First-principles data

Q: What does LDA give for V10CrMo (space group C2/m, #12)?
A: The near-Fermi-level density of states (DOS, window half-width ≈ 0.4 eV) is 1.413 states/eV per atom.

Q: What does MACE-MPA-0 (machine-learned potential) give for Co5Ge (space group Amm2, #38)?
A: The ω_max(Γ) of the simulation cell is 248.2 cm-1.

Q: What does HSE give for KCaIrH6 (space group F-43m)?
A: The calculated E_gap is 4.59 eV.

Task: estimate the r²SCAN result for Pd2AgAs (space group Fm-3m, #225).
Answer: ΔHf -0.15 eV atom⁻¹

Q: What does PET-OMAD-S (machine-learned potential) give for CsCa4As3 (space group P4/mmm, #123)?
A: The volume per atom is 34.5 Å³ per atom.

Task: estimate the HSE result for Ag2CdSnSTe3 (space group Cm, #8) (-1% [010] uniaxial strain).
Answer: calculated E_gap 0.39 eV

Q: What does optB88-vdW give for ZrV4W (space group F-43m, #216)?
A: The volume per atom is 15.2 Å³ per atom.

Q: What does SOGGA11 give for Al7PSb6 (space group I-4m2, #119)?
A: The effective mass of electrons is 0.23 m0.